Crystal; Symmetry; Case; Functional; Average displacement of first-nearest-neighbor atoms away from the defect site [Å]; Maximum change in position of a host atom [Å]
NaCrO₂; #12; neutral chromium-on-sodium antisite defect, 32-site supercell; DFT (PBEsol); -0.028; 0.041
ZrTaC₂; #166; neutral tantalum monovacancy, 28-site supercell; DFT (PBEsol); 0.105; 0.113
YScIn₂N₄; #25; neutral nitrogen monovacancy (site 3 of 4), 32-site supercell; r2SCAN meta-GGA; 0.041; 0.164
MgZn₃O₄; #156; neutral oxygen monovacancy (site 4 of 8), 48-site supercell; r2SCAN meta-GGA; -0.087; 0.332